r2SCAN+rVV10 run on α-cristobalite SiO2(101) with 4.9 Q³ silanols/nm², surface O atom (bonded to Si, and to Zr of the adsorbate; 0.4 Å below the adsorbate-free surface's top heavy atom) beside the adsorbed product of the step O-Zr(NMe2)3* + O3 → O-Zr(NMe2)2(NMeCH2-OOOH)* (earlier: Zr(NMe2)4 binds at O-H and loses NMe2 as HNMe2), areal coverage of 0.61 per square nanometer (remark: the product may have lower forms) finished: bond length O-Si = 1.60 Å, bond length O-Zr (to the adsorbate) = 2.00 Å
RPBE at r2SCAN's lattice run on zinc-blende Si0.5Ge0.5 [F-43m, #216], P-O pair (P_{Ge}–O_{i}), alloy with long-range order, defect charge +1, defect symmetry Cs finished: bond length O-Si (at the defect, 64-site cell, one k-point) = 1.619 Å, mean distance from P to 4 Si neighbours (for the defect's P, 64-site cell, one k-point) = 2.334 Å